Computed values

GGA-PBEsol gives NbSiC2 in P3m1 (remark: doubtful) a phonon-limited resistivity at 300 K of 106.6 μΩ cm.